Simulation summary

PtMn [P4/mmm] was studied in PBEsol+DMFT, where its largest screened d-shell local moment in the paramagnetic phase equals 3.763 Bohr magnetons and its largest instantaneous d-shell magnetic moment equals 3.894 Bohr magnetons.

Within r²SCAN, a neutral calcium monovacancy (site 5 of 5) in Ca₅MnP₄ [Cm] (30-atom cell, from the pure elements) (remark: not the ground state) is found to have a formation enthalpy of 3.56 eV.

The (100) face of Al₆P₅Sb [C2] (5.9 Å film) was studied in HSE, where its E_surf equals 1.01 J/m².

Within r²SCAN, neutral interstitial fluorine in Ga₂O₃ (gallia) [P6₃/mmc] (40-atom cell, O-rich) is found to have a formation enthalpy of 1.45 eV.

Within r²SCAN, W3Si5Ge [C2] is found to have a modulus of rigidity (Hill average) of 154.8 GPa, a Young's modulus (Voigt–Reuss–Hill average) of 378.8 GPa, a mixing energy relative to WSi₂ and WGe₂ in the P6222 structure of 17.34 meV/atom, a Voigt-Reuss-Hill Poisson ratio ν_VRH of 0.224, a polycrystalline longitudinal elastic wave velocity vl of 6.484 km/s and a speed of sound (shear waves, polycrystal) of 3.867 km/s.

Within GGA-PBEsol, Be₂Zn₂Te₃S [Cm] is found to have a static relative permittivity of 10.7.

Within GGA-PBEsol, Mg₄AuSn [R-3m] is found to have an electronic density of states near the Fermi level (within about 0.4 eV) of 0.378 states/eV per atom.

Within GGA-PBEsol, Li substituting for Cu in L12 PdCu3 [Pm-3m] (1 in 24) is found to have an electronic density of states near the Fermi level (within about 0.4 eV) of 0.389 states/eV per atom.

A neutral cadmium monovacancy (site 1 of 2) in Cd₂Zn₅S₇ [R3m] (42-atom cell) was studied in DFT-LDA (remark: doubtful: the moment doesn't fit the electron count, so bands are partly filled on this k-mesh), where its total spin moment per cell equals 0.744 Bohr magnetons and its maximum local spin moment equals 0.148 Bohr magnetons.

Within r²SCAN, Cs₂HfCl₅I [I4mm] is found to have a bulk elastic modulus of 11 GPa.

The (10-11) face of α-quartz germanium oxide [P3₁21] (10.3 Å film) was studied in r²SCAN+D3(BJ), where its E_surf equals 1.57 J/m².

A neutral Si vacancy (6-fold site) in MgScPt4Si2 [Amm2] (24-atom cell) was studied in HSE, where its electronic density of states near the Fermi level (within about 0.4 eV) equals 0.307 states/eV per atom.

Sn₂GeSiO₈ [Imm2] was studied in r²SCAN, where its CBM effective mass equals 0.27 mₑ.

RuBi₂ [Pnnm] was studied in WC, where its electronic density of states near the Fermi level (within about 0.4 eV) equals 0.463 states/eV per atom.

A neutral Pd-on-Te antisite (4-fold site) in Pd3Te8 [R-3] (33-atom cell, Pd-rich) was studied in GGA-PBEsol, where its formation enthalpy equals 0.51 eV.

In₅Te₂Se₂S [R3m] was studied in GGA-PBEsol, where its volume per atom equals 25.8 A^3/atom.

Within HSE, a neutral silicon monovacancy in Li₄Sr₃Si₂N₆ [C2/m] (45-atom cell, from the pure elements) (remark: doubtful: it includes the strain energy of another functional's geometry) is found to have a formation enthalpy of 10.49 eV.

A neutral arsenic monovacancy in ThCdNAs [R-3m] (32-atom cell, from the pure elements) was studied in HSE (remark: doubtful: it includes the strain energy of another functional's geometry), where its formation enthalpy equals 1.94 eV.

Sc₂Co₇NiAl₂ [P2₁] (middle pair) was studied in HSE, where its electronic density of states near the Fermi level (within about 0.4 eV) equals 0.321 states/eV per atom, its spin polarization ratio near the Fermi energy equals 1.38 %, its total spin moment per cell equals 24.98 Bohr magnetons and its maximum local spin moment equals 1.990 Bohr magnetons.

The (110) face of Ru₂Pt₂NiAl₅ [P4/mmm] (8.6 Å film) was studied in MACE-MPA-0 (machine-learned potential), where its E_surf equals 1.59 J/m².

Within r²SCAN+SOC, CaLaPt₄In₂ [P-6m2] is found to have an electronic density of states near the Fermi level (within about 0.2 eV) of 0.405 states/eV per atom.

Within HSE, neutral interstitial silicon in Y₈Si₃PTe₄ [R-3m] (32-atom cell, from the pure elements) (remark: doubtful: it includes the strain energy of another functional's geometry) is found to have a formation enthalpy of 2.48 eV.

Within r²SCAN, a gallium-for-carbon substitution in CN [Pnnm] (1 in 32) is found to have a substitution energy E_sub of 4.23 eV.

Within GGA-PBEsol, a scandium-for-tantalum substitution (next to 7 Mo and 1 W) in Ta₆WMo₅ [Immm] (8.33% Sc) is found to have an electronic density of states near the Fermi level (within about 0.4 eV) of 0.863 states/eV per atom.